formula & symmetry & method & lowest Γ-point phonon frequency excluding acoustic modes (imaginary reported as negative) [1/cm] \\
\hline
K2PbSSe & P2_1/m & PET-OMat-S (machine-learned potential) & 36.23 \\
BiFeO4 & I4_1md & PBEsol & 91.95 \\
HgSSe2Zn2 & Imm2 & PBEsol & 33.01 \\
Al2BaO8Ti2 & P-3 & SevenNet-l3i5 (machine-learned potential) & 81.06 \\
FeGa2Y8 & C2/m & PBEsol & 39.41 \\
Ta3TiC2Sn2 & P3m1 & PBEsol & 60.93 \\
ordered RhAs0.5Sb0.5 & P2_1/c & PBEsol & 68.41 \\
AgFe2Pd8 & C2/m & r2SCAN & 90.54 \\
Sr2PdZn & R3m & SevenNet-0 (machine-learned potential) & 51.42 \\
CoCuTi6 & I4/mmm & PET-OMat-S (machine-learned potential) & 111.7 \\
ordered AlP0.2As0.2Sb0.6 & R3m & MACE-MPA-0 (machine-learned potential) & 39.23 \\
CaPt3Si & I4mm & HSE06 & 96.75 \\
ordered CaGa1.5Al0.5 & Cm & PET-OMAD-S (machine-learned potential) & 90.80 \\
Ti3TaRu4 & P4/mmm & PBEsol & 74.89 \\
AsBa2MgSb & Cmc2_1 & PBEsol & 51.12 \\
In5ScTi4 & P4/mmm & MACE-MPA-0 (machine-learned potential) & 46.74 \\